r2SCAN predicts that ZrNb2C2 (R-3m) (spin-orbit: if heavy) has a phonon-limited resistivity at 300 K along the best direction in r2SCAN, with any correction for spin-orbit coupling of 16.99 μΩ cm, a ratio of the highest to the lowest resistivity by direction in r2SCAN, with any correction for spin-orbit coupling of 1.24, a phonon-limited resistivity at 77 K by Ziman's formula of 1.54 μΩ cm, a rise of the phonon-limited resistivity with temperature at 300 K in r2SCAN, with any correction for spin-orbit coupling of 0.459 % per K, a Drude lifetime of the electrons at 300 K in r2SCAN, with any correction for spin-orbit coupling of 20.2 fs and a plasma energy in r2SCAN, with any correction for spin-orbit coupling of 3.65 eV.

r2SCAN+U gives MnNiAg$_2$O$_4$ (P2/c) a theoretical band gap of 0.91 eV.

Boltzmann equation in r2SCAN predicts that MgKAs (P4/nmm) has a share of the lattice thermal conductivity that is tunnelling between modes at 300 K by the Boltzmann equation in r2SCAN of 1.81 %, a ratio of the best direction's lattice thermal conductivity to the worst's at 300 K by the Boltzmann equation in r2SCAN of 3.06, a lattice thermal conductivity in its worst direction at 300 K by the Boltzmann equation in r2SCAN of 1.88 W/(m K), a mean width of the phonons, as a share of their frequency, at 300 K by the Boltzmann equation in r2SCAN of 1.39 % and a mean lattice thermal conductivity in r2SCAN at 300 K of 4.47 W/(m K).

r2SCAN predicts that a (010) slab of Pb$_2$SrBaO$_6$ (Pmc2$_1$) has a surface energy of 0.94 J/m².

r2SCAN+U gives Magnéli phase V$_6$O$_{11}$ a lowest optical vibration at Γ of 122 cm⁻¹.

r2SCAN+D4 gives a (001) slab of β-GeSe$_2$ a surface energy of 0.09 J/m².

r2SCAN+rVV10 predicts that VCu$_3$Te$_2$S$_2$ (Cmm2) has a shear modulus of 26 GPa and a Young's modulus of 65 GPa.

Ziman's formula (on r2SCAN's electron-phonon coupling, with PBEsol's spin-orbit correction) gives IrHf$_6$Sb$_2$ (P$\bar{6}$2m) a rise of the phonon-limited resistivity with temperature at 300 K in r2SCAN, with any correction for spin-orbit coupling of 0.346 % per K.

strained cells' stresses (r2SCAN) gives LiSbTeO$_6$ (R3) (temperature: 600, bands: hse06, carriers: electrons, doping: 19) a longitudinal modulus, as AMSET was given it of 280 GPa.

r2SCAN gives Al$_3$Sr$_2$Ge (P$\bar{6}$m2) a bulk modulus of 46 GPa.

r2SCAN predicts that a (102) slab of Al$_9$Fe$_2$ (P2$_1$/c) has a work function of 4.28 eV.

HSE06 gives ullmannite-type IrSbS a complexity factor of the holes in HSE06 of 6.0, a hole mass in HSE06, in the lightest direction of 0.46 mₑ, a hole mass in HSE06, in the heaviest direction of 0.46 mₑ, a least vertical distance from the holes' band to the next, near its edge, in HSE06 of 0.16 eV, an assured complexity factor of the holes in HSE06 of 6.0 and an assured density-of-states mass of the holes in HSE06 of 1.51 mₑ.